Simulation summary

Li2TaNbO6 (R3), +0.5% biaxial strain in the (11-20) plane; HSE06@PBE; calculated E_gap: 5.41 eV
NaZnP (sodium zinc phosphide) (P4/nmm, no. 129), -1.5% strain applied along the [001] axis; PET-OMAD-S (machine-learned potential); strain-induced change in total energy: 0.843 meV per atom; tension-positive uniaxial stress: -1.028 GPa
δ′-niobium(III) nitride (P6_3/mmc, no. 194), under uniaxial strain of +3% in the [0001] direction, other dimensions fixed; PBEsol (remark: without LO-TO splitting); highest Γ-point phonon frequency: 620 cm-1
ordered Ge0.625Si0.375 (P3m1, no. 156); RPBE (remark: doubtful: it includes the strain energy of another functional's geometry); E_f: 0.03 eV atom⁻¹
TaMoTe4 (tantalum molybdenum telluride), isolated sheet, both in-plane lattice constants changed by +1%; r2SCAN+rVV10; work function φ: 5.12 eV
Ga3ScO6 (gallium scandium oxide) (R3, no. 146); MACE-MPA-0 (machine-learned potential); volume per atom: 10.5 Å³/atom
ordered W0.5Mo0.5S3 (Amm2, no. 38); PBE (remark: doubtful: it includes the strain energy of another functional's geometry); E_f: -0.14 eV atom⁻¹
SrGa2As2 (strontium gallium arsenide) (P2_1/c, no. 14), under biaxial strain of -1% in the (001) plane; TASK; average electron effective mass: 0.38 mₑ
intermetallic Fe6Co (C2/m, no. 12), under biaxial strain of +0.8% in the (001) plane; PET-OMat-S (machine-learned potential); volume per atom: 11.6 Å³/atom
MgIn2Te4 (magnesium indium telluride) (I-4, no. 82); PBEsol; E_f: -0.43 eV atom⁻¹
Ba3HfTi2O9 (P4mm), -1% uniaxial strain along [001]; r2SCANh; calculated E_gap: 2.96 eV
Hf3ZrC4 (P4/mmm); PBEsol; density: 11.34 g/cm³; average nearest-neighbor distance: 2.302 angstrom; lattice parameter a: 3.268 angstrom; c lattice constant: 9.246 angstrom; average Zr-site bond length (6 nearest neighbors): 2.317 angstrom